DFT results

At the r²SCAN level, Sc3MgO (Pmmm) shows a states at the Fermi level of 0.64 per eV per atom.